constrained RPA (on PBEsol's bands without spin) gives barium cuprate (space group Cmcm, no. 63) a Hubbard parameter U of the frontier d bands in the constrained random-phase approximation of 2.7 eV, a U/W (cRPA, frontier d bands) of 2.91 and a ratio (cost of electron transfer between two ions)/(orbital broadening by hopping) of 3.95.

r²SCAN gives CaAuSn (space group Pnma) an E$_{form}$ of -0.79 eV per atom.

r²SCAN gives LuCo$_2$Ge$_2$ (lutetium cobalt germanide) (space group I4/mmm, no. 139) a net magnetization of 0.00 Bohr magnetons per atom.

HSE06 predicts that bismuth zinc titanate (space group R3, no. 146) has an E$_{form}$ of -1.80 eV per atom.

r²SCAN gives Sr2N2(CN2) (space group C2/m) (no spin) a calculated density of 3.51 g/cm3, a cohesive energy of 5.07 eV per atom and an electronic density of states at the Fermi level N(E$_F$) of 0.451 per eV per atom.

r²SCAN+rVV10 predicts that LaScOS$_2$ (space group P2$_1$/m, no. 11) has a calculated density of 4.26 g/cm3, a signed distance to the hull of all other phases (positive above) of 20 meV per atom and a cohesive energy of 6.44 eV per atom.

r²SCAN predicts that LuBiF$_6$ (lutetium bismuth fluoride) (space group Fm$\bar{3}$m, no. 225) has a net magnetization of 0.00 Bohr magnetons per atom.

r²SCAN+rVV10 gives Pt$_4$Se$_3$Cl$_2$ (space group Pmmm, no. 47) a net magnetization of 0.00 Bohr magnetons per atom.